Formula & System & Theory & Remark & Result \\
\hline
otherwise unpassivated Si(001)-(2×1) & reaction SiH2* → Si* + H2(g) (elimination from an adsorbed fragment; the group's H leaves with one of its own H atoms) bridging neighbouring atoms of two dimers in one row (Si and Si), 2.36 nm² surface cell & transition-state theory on RPBE//r2SCAN+rVV10 & not checked against measurements; the reference surface relaxed to a lower form & common logarithm of the reaction rate constant over the barrier (s⁻¹) at T = 400 °C 0.3; common logarithm of the reaction rate constant over the barrier (s⁻¹) at T = 600 °C 3.4; common logarithm of the reaction rate constant over the barrier (s⁻¹) at T = 800 °C 5.3; common logarithm of the reaction rate constant over the barrier (s⁻¹) at T = 1000 °C 6.6 \\
α-cristobalite SiO$_{2}$(101) surface with 4.9 single silanols/nm² & etch step (*O)2TiF2 + HF(g) + H2O(g) → (*O)TiF3 + *OH + H2O(g) (HF breaking the Ti-O back bond, with H2O as the proton's relay; once the site has reacted with 1 HF; Ti in place of the reacting Si atom; the site also has a dative bond to *OH), 1.63 nm² surface cell & transition-state theory on rev-vdW-DF2//r2SCAN+rVV10 & r2SCAN+rVV10 missed its lab check on barriers; the products lie above the transition state & log10 of the forward rate constant (s⁻¹) at 25 °C, starting from the adsorbed reactant 1.9; log10 of the forward rate constant (s⁻¹) at 250 °C, starting from the adsorbed reactant 7.1; log10 of the forward rate constant (s⁻¹) at 600 °C, starting from the adsorbed reactant 9.8 \\